Computed values

Crystal  System  Method  Remark  Bond strength (BDE, 0 K) [eV]
the gas-phase dissociation GeMeI3 → GeI3 + CH3  -  ωB97M-V//ωB97X-D3(BJ)  not checked against measurements  2.98
gas-phase dissociation InCl3(NHMe2) → InCl2(NHMe2) + Cl  -  B2GP-PLYP-D3(BJ)//ωB97X-D3(BJ)  not checked against measurements  4.04
gas-phase dissociation ZnMe(CH2SiMe3) → Zn(CH2SiMe3) + CH3  -  r²SCAN-D4//ωB97X-D3(BJ)  not checked against measurements  2.92
gas-phase dissociation WCp(CO)2 → WCp(CO) + CO  -  B2GP-PLYP-D3(BJ)//ωB97X-D3(BJ)  not checked against measurements; a ground state's spin is unsure  2.72
the gas-phase dissociation SbH2(OiPr) → SbH2 + OiPr  -  r²SCAN-D4//ωB97X-D3(BJ)  not checked against measurements  2.56
dissociation of gaseous C<sub>3</sub>F<sub>8</sub> into C<sub>2</sub>F<sub>5</sub> and CF<sub>3</sub>  parent molecule: octafluoropropane  PBE0-D3(BJ)//ωB97X-D3(BJ)  not checked against measurements  3.68
gas-phase dissociation Nb(NtBu)F → NbF + NtBu  -  B2GP-PLYP-D3(BJ)//ωB97X-D3(BJ)  not checked against measurements  5.73
gas-phase dissociation Cu(acac)(NH3) → Cu(acac) + NH3  acac: acetylacetonato  B2GP-PLYP-D3(BJ)//ωB97X-D3(BJ)  not checked against measurements  1.23
gas-phase dissociation ZnHEt → ZnH + C2H5  -  B2GP-PLYP-D3(BJ)//ωB97X-D3(BJ)  not checked against measurements  2.81
the gas-phase dissociation SiMe3(iPr) → SiMe3 + iPr  -  ωB97M-V//ωB97X-D3(BJ)  not checked against measurements  3.68
the gas-phase dissociation GeCl3(OSiH3) → GeCl3 + SiH3O  -  ωB97M-V//ωB97X-D3(BJ)  not checked against measurements  4.28
(GaI<sub>3</sub>)2(g) → 2 GaI<sub>3</sub>(g)  -  r²SCAN-D4//ωB97X-D3(BJ)  not checked against measurements  0.73
the gas-phase dissociation WOCl4(AsH3) → WOCl3(AsH3) + Cl  -  ωB97M-V//ωB97X-D3(BJ)  not checked against measurements  2.41
gas-phase dissociation SnCl2(OtBu) → SnCl(OtBu) + Cl  -  ωB97M-V//ωB97X-D3(BJ)  not checked against measurements  1.86
cleavage of the SnH<sub>3</sub>–I bond in gas-phase SnH<sub>3</sub>I  -  CCSD(T)//ωB97X-D3(BJ)  not checked against measurements  2.72
the gas-phase dissociation PhSH → Ph + SH  parent molecule: benzenethiol  CCSD(T)//ωB97X-D3(BJ)  not checked against measurements  3.71